At the HSE06-D3(BJ)//r2SCAN+rVV10 level, the reaction AlCl3(py)* + pyridine(g) → AlCl3(py)2* (py = pyridine) at a top Al atom (originally bonded to 3 O) on bare alpha-Al₂O₃(0001) (simulation cell with a 1.37 nm² cross-section parallel to the surface) (remark: not checked against measurements; a state may be metastable; crowded by its periodic images) shows a ligand uptake energy (negative = exothermic) of -1.13 eV.

At the rev-vdW-DF2//r2SCAN+rVV10 level, the reaction HfH3* + F* + H2(g) → HfH4* + HF(g) at a top Hf atom (originally bonded to 6 F) on HfF₄(100) (simulation cell with a 1.52 nm² cross-section parallel to the surface) (remark: not checked against measurements) shows a ligand uptake energy (negative = exothermic) of 2.00 eV.

At the HSE06-D3(BJ)//r2SCAN+rVV10 level, the reaction InCl3* + pyridine(g) → InCl3(py)* (py = pyridine) at a top In atom (originally bonded to 5 O) on clean bixbyite In₂O₃(111) (simulation cell with a 1.78 nm² cross-section parallel to the surface) (remark: not checked against measurements; a state may be metastable; the last uptake includes an O atom's return to its site) shows a ligand uptake energy (negative = exothermic) of -1.07 eV.

According to rev-vdW-DF2//r2SCAN+rVV10, the reaction La(CO)* + CO(g) → La(CO)2* at a top La atom (originally bonded to 9 F) on LaF₃(0001) (simulation cell with a 1.33 nm² cross-section parallel to the surface) (remark: not checked against measurements; a state may be metastable) has a ligand uptake energy (negative = exothermic) of 2.39 eV.